DFT results

| Crystal | Symmetry | experiment | Theory | Result |
|---|---|---|---|---|
| Pb2O(SO4) | C2/m | density = 6.92 g/cm³ (lanarkite, single crystal, flotation) | GGA-PBE | mass density 6.57 g/cc; energy relative to competing phases -11 meV per atom; E_coh per atom 4.45 eV atom⁻¹ |
| Bi2 La1 Na3 | P-3m1 | - | r²SCAN | mass density 5.81 g/cc; energy relative to competing phases 37 meV per atom; E_coh per atom 2.70 eV atom⁻¹ |
| AgAu2InI6 | I-4 | - | GGA-PBE | mass density 3.82 g/cc; energy relative to competing phases 38 meV per atom; E_coh per atom 2.14 eV atom⁻¹ |
| lead sulfite | Pnma | density = 6.468 g/cm³ | r2SCAN+rVV10 | mass density 6.57 g/cc; energy relative to competing phases 98 meV per atom; E_coh per atom 4.39 eV atom⁻¹ |
| Mg4 Ni6 P1 Si1 | R-3m | - | GGA-PBEsol | mass density 5.55 g/cc; DOS at the Fermi level 0.30 per eV per atom |
| Ga4 Ti3 V1 | P4/mmm | - | GGA-PBE | mass density 6.43 g/cc; E_coh per atom 4.36 eV atom⁻¹; DOS at the Fermi level 0.70 per eV per atom |
| Ce3 Ru7 Si6 | Cmmm | - | r²SCAN | mass density 7.88 g/cc; energy relative to competing phases 36 meV per atom; E_coh per atom 6.10 eV atom⁻¹; DOS at the Fermi level 0.50 per eV per atom |
| As3 Ba1 Pd5 | Cmcm | - | r²SCAN | mass density 8.69 g/cc; energy relative to competing phases -38 meV per atom; E_coh per atom 4.14 eV atom⁻¹; DOS at the Fermi level 0.39 per eV per atom |